Simulation summary

Mg1 O2 Zn1 [R-3m], neutral F interstitial (F(i)), 28-atom supercell, elemental reference states; AM05 (remark: doubtful: it includes the strain energy of another functional's geometry); E_form 2.18 eV
β-LiPb, neutral vacancy on the Li sublattice (V(Li)), 32-atom supercell, Pb-rich conditions; MS2 (remark: doubtful); E_form 0.36 eV
Ge1 Si3 Ti3 Zr1 [Pm], neutral vacancy on the Ti sublattice (V(Ti)) (site 1 of 3), 32-atom supercell, elemental reference states; r2SCAN (remark: doubtful: it includes the strain energy of another functional's geometry); E_form 3.19 eV
Ge1 Sn1 [P6_3mc], neutral Ge on the Sn site (Ge(Sn)), 36-atom supercell, Ge-rich conditions; PBEsol; E_form 0.20 eV
Ga6P3Sb2As [P1], neutral P-on-Ga antisite (site 2 of 3), 48-atom cell, from the pure elements; r2SCAN; E_form 2.35 eV
Hf1 O4 Zr1 [C2/m], neutral vacancy on the O sublattice (V(O)) (next to 3 Zr), 36-atom supercell, elemental reference states; LAK (remark: doubtful: it includes the strain energy of another functional's geometry); E_form 6.69 eV
As2 Ga3 P1 [P3m1], neutral P on the As site (P(As)) (site 1 of 2), -0.75% biaxial strain in the (0001) plane (cubic {111}), 24-atom supercell, referenced to the pure elements; vdW-DF2 (remark: doubtful: it includes the strain energy of another functional's geometry); E_form -0.40 eV
Ge1 Nb1 Si3 Ti3 [Pm], neutral H interstitial (H(i)), 32-atom supercell, elemental reference states; r2SCAN (remark: doubtful: it includes the strain energy of another functional's geometry); E_form 0.18 eV
Mo4 Nb1 Y1 [F-43m], neutral Y on the Nb site (Y(Nb)), 24-atom supercell, elemental reference states; PET-OMat-S (machine-learned potential); E_form 0.33 eV
In1 N3 Sc1 Y1 [P3m1], neutral N interstitial (N(i)), 24-atom supercell, elemental reference states; PBE (remark: doubtful: it includes the strain energy of another functional's geometry); E_form 3.31 eV
Ge1 Si2 [P3m1], neutral vacancy on the Si sublattice (V(Si)) (site 3 of 8), 36-atom supercell, Si-rich conditions; LDA; E_form 2.76 eV
RuAl2 [I4/mmm], neutral H interstitial, 27-atom cell, Ru-rich; r2SCAN; E_form 1.02 eV
stannite CuZn2GaS4, neutral vacancy on the S sublattice (V(S)), 32-atom supercell, elemental reference states; PBEsol; E_form 3.22 eV
rock-salt NbC, neutral N interstitial (N(i)), 54-atom supercell, C-rich conditions; r2SCAN+rVV10 (remark: doubtful: it includes the strain energy of another functional's geometry); E_form 3.54 eV
Sb2 Te3 [Pnma], neutral vacancy on the Sb sublattice (V(Sb)) (6-fold site), 40-atom supercell, Sb-rich conditions; LDA (remark: doubtful: it includes the strain energy of another functional's geometry); E_form 1.51 eV
Hf1 N1 Ti1 [Cmmm], neutral vacancy on the N sublattice (V(N)) (next to 2 Hf and 4 Ti), 24-atom supercell, elemental reference states; PBEsol; E_form 4.40 eV